Calculated properties

two-step iridium thermal ALD on an Ir(111) substrate with an Ir(hfacac)(CO)2–O2 pulse sequence, doses: 10 Pa for 2 s then 100 Pa for 10 s, with 5 s purges, hfac: hexafluoroacetylacetonate
functional: a mean-field microkinetic model on RPBE//rev-vdW-DF2 (worse than guessing on published processes)
remark: this model missed its lab check; the model has no sink for the precursor's carbon, so any that stays limits growth; etching; that may be false, as this functional puts deposition too far uphill; etching may be this functional's error
net Ir atom uptake per ALD cycle at 100 °C: -40 atoms/nm²
net Ir atom uptake per ALD cycle at 200 °C: -1300 atoms/nm²
net Ir atom uptake per ALD cycle at 300 °C: -12000 atoms/nm²
net Ir atom uptake per ALD cycle at 400 °C: -49000 atoms/nm²